Task: estimate the DFT-HSE06 result for zirconium oxide (C2/m).
Answer: unit-cell parameter a 6.146 Å, cell length b 8.889 Å, lattice constant c 5.728 Å, mass density 4.608 g/cm3, average nearest-neighbour interatomic distance 2.055 Å and β (conventional cell) 121.6 degrees
In the lab, ZrO2 (monoclinic baddeleyite, P21/c) shows a density of 5850 kg/m³ (298 K).

Q: What does PET-OMAD-S (machine-learned potential) give for a (101)-oriented surface of Au1 Cu1 (I4$_{1}$/amd) (film 10.3 angstroms in thickness)?
A: The surface energy per unit area is 1.61 J m-2.